DFT (r2SCAN) run on monoclinic MgSn5Te6 (#12), (010) face, 13.2 Å slab finished: electron affinity = 3.95 eV
GAM run on SrSiVBiO8 (P3) (remark: doubtful: the cell and its end members may not have kept one structure) finished: energy of mixing from SrSiV2O8 and SrSiBi2O8 in the P-3 structure = 31.41 meV/atom
MS1 run on cubic ZrIrCuAl (#216), (110) face, 8.9 Å slab finished: density of states within about 0.2 eV of the Fermi level = 0.574 states/eV per atom
r2SCAN+rVV10 run on wolframite-type nickel molybdate, Lu incorporated on the Mo sublattice, 1 out of 8 (remark: not the ground state) finished: substitution energy = 0.57 eV
hybrid DFT (HSE06) run on La6Al7 (R-3m) finished: calculated band gap = 0.00 eV
r2SCAN+SOC run on hexagonal HfNbCSn (#186), (11-20) face, 8.1 Å slab (remark: doubtful: it includes the strain energy of another functional's geometry) finished: surface energy = 1.95 J/m2
DFT (PBEsol) run on Ac2FeN3 (Immm), O substituting for N (next to 2 Fe), 1 in 18 (remark: doubtful) finished: net spin moment of the cell = 0.002 μB, largest spin moment on one atom = 2.035 μB
DFT (PBEsol) run on D022 WNi3, (100) face, 7.1 Å slab finished: work function = 5.03 eV
DFT (PBEsol) run on Sc2In3Ga3N8 (P3m1), neutral In vacancy (site 1 of 3), 48-atom cell, from the pure elements finished: formation energy = 6.40 eV
DFT (r2SCAN) run on rhombohedral Ti2VMo2 (#166), Ta incorporated on the Ti sublattice, 1 out of 14 finished: lattice constant a = 4.426 Å, lattice constant c = 13.65 Å, mean distance from the doped site to its 14 nearest neighbours = 2.910 Å, change in volume per atom = 0.270 %
DFT (r2SCAN) run on tetragonal PdAu2In (#123), Ni incorporated on the Au sublattice, 1 out of 16 finished: density of states within about 0.4 eV of the Fermi level = 0.396 states/eV per atom
DFT (r2SCAN) run on Ti3VO6 (R3) finished: net magnetic moment = 0.10 μB/atom
WC run on orthorhombic Na4LiI5 (#71), (001) face, 11.2 Å slab finished: electron affinity = 2.13 eV
DFT (PBEsol) run on tetragonal BaAgSF (#129), (100) face, 12.6 Å slab finished: ionization energy = 4.02 eV
DFT (r2SCAN) run on tetragonal ZrV2B2 (#139) finished: calculated band gap = 0.00 eV
DFT (r2SCAN) run on rock-salt tin selenide finished: lattice constant a = 6.003 Å; vs experimental value: a = 6.02 Å (halite, 298 K)
hybrid DFT (HSE06) run on CaAuZn3, (100) surface slab, about 8 Å thick, with silver in place of the outermost gold finished: density of states within about 0.2 eV of the Fermi level = 0.362 states/eV per atom
PET-OMat-S (machine-learned potential) run on orthorhombic GdLa3O (#65), Y incorporated on the Gd sublattice, 1 out of 6 finished: substitution energy = -0.08 eV
hybrid DFT (HSE06) run on rhombohedral magnesium cyanamide (#166), Cr incorporated on the Mg sublattice, 1 out of 16 (remark: doubtful) finished: calculated widest gap near the Fermi level = 2.314 eV
hybrid DFT (HSE06) run on tetragonal YPtZnAl2 (#107), (100) face, 10.2 Å slab finished: density of states within about 0.2 eV of the Fermi level = 0.516 states/eV per atom
DFT (PBEsol) run on orthorhombic Ca3Mg2In2 (#71), (001) face, 10.5 Å slab finished: density of states within about 0.2 eV of the Fermi level = 0.661 states/eV per atom
hybrid DFT (HSE06) run on Ca3ZnN (Pm-3m), O substituting for N, 1 in 8 (remark: doubtful) finished: density of states within about 0.4 eV of the Fermi level = 0.471 states/eV per atom
DD-RSH-CAM run on monoclinic Cu2B2SSe3 (#5), Te incorporated on the S sublattice, 1 out of 4 finished: calculated widest gap near the Fermi level = 2.583 eV, calculated gap between filled and empty levels = 2.583 eV
HLE17 run on orthorhombic GaAlSb2 (#21), neutral Ga on the Al site (site 1 of 2), simulation box of 24 atoms finished: calculated widest gap near the Fermi level = 0.497 eV, calculated gap between filled and empty levels = 0.497 eV
LAK run on monoclinic Zr2SeTe2S (#8) (remark: doubtful: it includes the strain energy of another functional's geometry) finished: formation energy = -1.28 eV/atom
AM05 run on orthorhombic ZrTi5Ge3 (#38) (remark: doubtful: it includes the strain energy of another functional's geometry) finished: formation energy = -0.63 eV/atom
HSE12 run on Pt5NiCu4 (P4/mmm), (110) surface, 7.7 Å film finished: net magnetic moment = 0.21 μB/atom
HSE12s run on trigonal ZrTaNb4N6 (#156) finished: density of states within about 0.4 eV of the Fermi level = 0.185 states/eV per atom
DFT (PBEsol) run on monoclinic Ba3Sr3Ir3AlGa2 (#8) finished: density of states within about 0.4 eV of the Fermi level = 0.837 states/eV per atom, shear modulus (Hill average) = 6.67 GPa, Young's modulus (Hill average) = 18.31 GPa, highest zone-centre vibration of the computed cell = 319.3 cm⁻¹, energy of mixing from BaSrIrGa and BaSrIrAl in the R3m structure = -1.139 meV/atom, Poisson's ratio (Hill average) = 0.372
Hartree-Fock run on Ag2HgSnSTe3 (Cm) (remark: doubtful) finished: calculated band gap = 5.95 eV
DFT (PBEsol) run on Zr4TaN4 (I4/m), (001) surface, 9.2 Å film finished: surface energy = 1.76 J/m2
BEEF-vdW run on tetragonal Cu6MnWSe8 (#115), As incorporated on the Se sublattice (next to 3 Cu and 1 Mn), 1 out of 16 finished: net spin moment of the cell = 5.001 μB, largest spin moment on one atom = 3.122 μB